First-principles data

Task: estimate the rev-vdW-DF2 result for Ge₂O₅Sc₂ [P3̄m1, no. 164].
Answer: energy of formation -2.34 eV/atom

Task: estimate the GGA-PBE result for Al₂CNiV₃ [Fd3̄m, no. 227].
Answer: energy of formation -0.50 eV/atom

Q: What does optB88-vdW give for ReS₃TeV [Pmn2₁, no. 31]?
A: The energy of formation is -0.74 eV/atom.

Task: estimate the SevenNet-l3i5 (machine-learned potential) result for Ge₂O₃Zn [C2/m, no. 12] (remark: doubtful: it relaxed to a cell whose proportions differ from the given one's by over 8%).
Answer: energy of formation -1.17 eV/atom

Task: estimate the PET-OMat-S (machine-learned potential) result for FeMnPd₉Pt [P3m1, no. 156].
Answer: energy of formation -0.14 eV/atom

Q: What does PET-OMat-S (machine-learned potential) give for Fe₇Pt [Cmmm, no. 65]?
A: The energy of formation is 0.02 eV/atom.

Q: What does GGA-PBEsol give for Pb₂Se₂SnTe [I4/mmm, no. 139] (remark: doubtful: it includes the strain energy of another functional's geometry)?
A: The energy of formation is -0.44 eV/atom.

Task: estimate the MACE-MPA-0 (machine-learned potential) result for Lu2InGaO6 [P-3m1].
Answer: energy of formation -2.59 eV/atom

Q: What does PBE+U give for Al₉Gd₂Rh₃ [Cmcm, no. 63]?
A: The energy of formation is -0.81 eV/atom.

Q: What does PW91 give for Ta2O5 [I4/mmm] (remark: doubtful: it includes the strain energy of another functional's geometry)?
A: The energy of formation is -2.76 eV/atom.
Experimentally, Ta2O5 (phase not stated) has a formation enthalpy of -3.0958 eV/atom (298 K).

Task: estimate the SCAN result for AsGaInP [R3m, no. 160] (remark: doubtful: it includes the strain energy of another functional's geometry).
Answer: energy of formation -0.37 eV/atom

Task: estimate the r2SCAN meta-GGA result for BiO₆Pb₂Ta [P4/mmm, no. 123] (remark: doubtful: it includes the strain energy of another functional's geometry).
Answer: energy of formation -1.68 eV/atom

Q: What does DFT-LDA give for Ni₃Pt [R3̄m, no. 166] (remark: doubtful: it includes the strain energy of another functional's geometry)?
A: The energy of formation is 0.10 eV/atom.

Task: estimate the PET-OMat-S (machine-learned potential) result for Mn₂PdPt [P4/mmm, no. 123] (remark: not the ground state).
Answer: energy of formation -0.29 eV/atom

Task: estimate the PW91 result for HgSe₄SiZn [I4̄, no. 82].
Answer: energy of formation -0.46 eV/atom

Task: estimate the MACE-MPA-0 (machine-learned potential) result for TiSiCSn [Pmn21] (remark: doubtful: it relaxed to a cell whose proportions differ from the given one's by over 8%).
Answer: energy of formation 0.04 eV/atom

Q: What does rev-vdW-DF2 give for SSe₃Ti₂ [P3m1, no. 156] (remark: doubtful: it includes the strain energy of another functional's geometry)?
A: The energy of formation is -1.10 eV/atom.

Q: What does GGA-PBEsol give for CaGaO₄Y [I4mm, no. 107] (remark: doubtful: it includes the strain energy of another functional's geometry)?
A: The energy of formation is -2.89 eV/atom.

Q: What does MACE-MPA-0 (machine-learned potential) give for α-quartz-type CO₂?
A: The energy of formation is -0.91 eV/atom.

Task: estimate the r2SCAN meta-GGA result for K3NbO8 [I-42m].
Answer: energy of formation -1.58 eV/atom

Q: What does PET-MAD-S 1.6 (machine-learned potential) give for CdSeSnTe [P3m1, no. 156]?
A: The energy of formation is -0.39 eV/atom.

Task: estimate the PBE+D3(BJ) result for AsClCuGa [I2₁2₁2₁, no. 24] (remark: doubtful: it includes the strain energy of another functional's geometry).
Answer: energy of formation -0.23 eV/atom

Q: What does PET-MAD-S 1.6 (machine-learned potential) give for InAl2GaAs3Sb [P1] (P1 order with 58% unlike pairs)?
A: The energy of formation is -0.42 eV/atom.

Q: What does PET-OMAD-S (machine-learned potential) give for N₄Ti₃Zr [Imma, no. 74]?
A: The energy of formation is -1.91 eV/atom.

Q: What does GGA-PBE give for Nd2Co2In [Pbam]?
A: The energy of formation is -0.20 eV/atom.

Task: estimate the r2SCAN meta-GGA result for B2 LuAu [Pm-3m].
Answer: energy of formation -0.94 eV/atom

Q: What does GGA-PBE give for Al₂LuO₆Sc [P2₁/c, no. 14] (remark: doubtful: it includes the strain energy of another functional's geometry)?
A: The energy of formation is -3.09 eV/atom.

Q: What does GGA-PBEsol give for Co₂CuNb [P4/mmm, no. 123]?
A: The energy of formation is -0.12 eV/atom.

Task: estimate the GGA-PBEsol result for Ge₅Si₅Ta₂W₃ [Cm, no. 8].
Answer: energy of formation -0.29 eV/atom

Task: estimate the DFT-LDA result for GeNiPdSi [P4mm, no. 99] (remark: doubtful: it includes the strain energy of another functional's geometry).
Answer: energy of formation -0.40 eV/atom

Q: What does GGA-PBEsol give for a two-dimensional crystal of MoReS₂Se₂?
A: The energy of formation is -0.53 eV/atom.

Q: What does PET-MAD-S 1.6 (machine-learned potential) give for GeSc2SeTe3 [Imm2]?
A: The energy of formation is -1.04 eV/atom.